Simulation summary

Compound	Case	Method	Remark	Average out-of-plane polar displacement of cations relative to anions in the bulk [Å]
short-circuited Cr/o-ZrO₂/Cr heterostructure (polar Pca2_1 phase, all layers (111)-oriented)	6 cation monolayers, bcc chromium epitaxially strained to the film, atomically sharp interfaces, single domain, P measured from cubic fluorite	r2SCAN+rVV10	not checked against measurements	0.17